Computed values

amorphous In-Ga-Zn-O (In:Ga:Zn = 2:1:1), Ga atom (bonded to 4 O; 3.48 Å from the defect) (the lower in shift of 2 such) at interstitial H (charge +1; as a hydroxyl; nearest metals Zn at 2.3 Å, Zn at 2.3 Å, In at 2.6 Å, Ga at 2.8 Å and In at 3.0 Å) by r2SCAN (remark: not checked against measurements; a learned potential made the glass; without the cell's charged background, about 0.2 eV higher per unit of positive charge; with the core hole its sign may differ) → Ga 1s binding energy shift without final-state effects, relative to the Ga average in the defect-free film 0.28 eV, initial-state chemical shift of the Ga 1s XPS binding energy from the same atom's defect-free value -0.04 eV
melt-quenched amorphous InGaZnO₄ (quench rate 270 K/ps), Ga atom (bonded to 4 O; 3.61 Å from the defect) at an O vacancy holding two H (charge +2; as one H on metal and a hydroxyl; the missing O was bonded to 2 In and 2 Ga; nearest metals Ga at 1.8 Å, In at 2.0 Å, Ga at 2.4 Å, In at 2.6 Å and In at 3.7 Å) by r2SCAN (remark: not checked against measurements; a learned potential made the glass; without the cell's charged background, about 0.2 eV higher per unit of positive charge; with the core hole its sign may differ) → Ga 1s binding energy shift without final-state effects, relative to the Ga average in the defect-free film 0.67 eV, initial-state chemical shift of the Ga 1s XPS binding energy from the same atom's defect-free value 0.04 eV
amorphous-phase Ga₂O₃, Ga atom (bonded to 4 O; 3.05 Å from the defect) at an O vacancy (charge +2; the missing O was bonded to 3 Ga; nearest metals Ga at 2.0 Å, Ga at 2.1 Å, Ga at 2.7 Å, Ga at 3.0 Å and Ga at 3.0 Å) by r2SCAN (remark: not checked against measurements; a learned potential made the glass; without the cell's charged background, about 0.2 eV higher per unit of positive charge; with the core hole its sign may differ) → Ga 1s binding energy shift without final-state effects, relative to the Ga average in the defect-free film -0.19 eV, initial-state chemical shift of the Ga 1s XPS binding energy from the same atom's defect-free value -0.09 eV
amorphous In-Ga mixed oxide with a molar In-to-Ga ratio of 1:5, Ga atom (bonded to 5 O; 3.69 Å from the defect) at an O vacancy holding one H (charge +1; as H on metal; the missing O was bonded to 3 Ga; nearest metals Ga at 2.0 Å, Ga at 2.2 Å, Ga at 2.7 Å, Ga at 3.0 Å and Ga at 3.3 Å) by r2SCAN (remark: not checked against measurements; a learned potential made the glass; includes a lasting rearrangement of the glass; without the cell's charged background, about 0.2 eV higher per unit of positive charge; with the core hole its sign may differ) → Ga 1s binding energy shift without final-state effects, relative to the Ga average in the defect-free film 0.13 eV, initial-state chemical shift of the Ga 1s XPS binding energy from the same atom's defect-free value 0.17 eV
amorphous In-Ga-Zn-O (In:Ga:Zn = 1:3:2), Ga atom (bonded to 3 O and 1 H; to 4 O without the defect; 1.74 Å from the defect) at an O vacancy holding two H (charge +2; as one H on metal and a hydroxyl; the missing O was bonded to 2 Ga and 1 Zn; nearest metals Ga at 1.9 Å, Ga at 2.0 Å, Zn at 2.9 Å, Ga at 3.3 Å and Ga at 3.3 Å) by r2SCAN (remark: not checked against measurements; a learned potential made the glass; without the cell's charged background, about 0.2 eV higher per unit of positive charge; with the core hole its sign may differ) → Ga 1s binding energy shift without final-state effects, relative to the Ga average in the defect-free film 0.82 eV, initial-state chemical shift of the Ga 1s XPS binding energy from the same atom's defect-free value 1.01 eV
amorphous In-Ga mixed oxide with a molar In-to-Ga ratio of 1:1, Ga atom (neighbours O at 1.80, 1.83, 1.87 and 1.91 Å; nearest metal Ga at 3.07 Å), defect-free, quenched sample 1 by r2SCAN (remark: not checked against measurements; a learned potential made the glass) → Ga 1s binding energy shift without final-state effects, relative to the Ga average in the defect-free film 0.32 eV
amorphous In-Ga-Zn oxide (In:Ga:Zn = 1:4:1), Ga atom (bonded to 4 O; 3.99 Å from the defect) at an O vacancy holding one H (charge -1; as H on metal; the missing O was bonded to 3 Ga; nearest metals Ga at 1.8 Å, Ga at 2.0 Å, Ga at 2.3 Å, In at 2.8 Å and Ga at 2.9 Å) by r2SCAN (remark: not checked against measurements; a learned potential made the glass; metals trap two of the electrons, and in HSE06 such forms are almost never as stable as charge +1; includes a lasting rearrangement of the glass; without the cell's charged background, about 0.2 eV higher per unit of positive charge; with the core hole its sign may differ) → Ga 1s binding energy shift without final-state effects, relative to the Ga average in the defect-free film 0.23 eV, initial-state chemical shift of the Ga 1s XPS binding energy from the same atom's defect-free value 0.23 eV
amorphous In-Ga-Zn-O (In:Ga:Zn = 2:2:1), Ga atom (bonded to 4 O; 2.29 Å from the defect) at interstitial H (charge -1; as a hydroxyl; nearest metals Ga at 2.3 Å, In at 2.6 Å, In at 2.7 Å, Ga at 2.7 Å and In at 2.9 Å) by r2SCAN (remark: not checked against measurements; a learned potential made the glass; the structure isn't a minimum in HSE06; metals trap two of the electrons, and in HSE06 such forms are almost never as stable as charge +1; without the cell's charged background, about 0.2 eV higher per unit of positive charge; with the core hole its sign may differ) → Ga 1s binding energy shift without final-state effects, relative to the Ga average in the defect-free film 0.18 eV, initial-state chemical shift of the Ga 1s XPS binding energy from the same atom's defect-free value 0.14 eV